Simulation summary

According to rev-vdW-DF2, a (101̄0) slab of Ti₅In in P6̄2m, No. 189 (d_slab = 17.5 Å) has a work function Φ of 3.04 eV.